{"compound": "PO* → O* + P* on Rh(211)", "method": "rev-vdW-DF2", "oxygen-phosphorus distance in the activated complex (bond being broken) [Å]": 2.39, "ν‡ (magnitude of the imaginary frequency, fixed slab) [cm⁻¹]": 116, "Q_ads^TS (Bader, net) [e]": -0.45, "E_ZPE(TS) − E_ZPE(IS) [eV]": -0.02}
{"compound": "PO* → O* + P* on Al-terminated RuAl(100)", "method": "rev-vdW-DF2", "oxygen-phosphorus distance in the activated complex (bond being broken) [Å]": 2.58, "ν‡ (magnitude of the imaginary frequency, fixed slab) [cm⁻¹]": 149, "Q_ads^TS (Bader, net) [e]": -2.74, "E_ZPE(TS) − E_ZPE(IS) [eV]": -0.02}